DFT results

Within r²SCAN, Pd4Te (Fdd2) is found to have an interband imaginary permittivity ε″ at 0.5 eV of 77, an interband imaginary permittivity ε″ at 0.75 eV of 59, an interband imaginary permittivity ε″ at 1 eV of 45, an interband imaginary permittivity ε″ at 1.25 eV of 31, an interband imaginary permittivity ε″ at 1.5 eV of 24 and an interband imaginary permittivity ε″ at 2 eV of 21.

Within r²SCAN, LaMg2GaSn (I4mm) is found to have an interband imaginary permittivity ε″ at 0.5 eV of 65, an interband imaginary permittivity ε″ at 0.75 eV of 26, an interband imaginary permittivity ε″ at 1 eV of 19, an interband imaginary permittivity ε″ at 1.25 eV of 24, an interband imaginary permittivity ε″ at 1.5 eV of 22 and an interband imaginary permittivity ε″ at 2 eV of 18.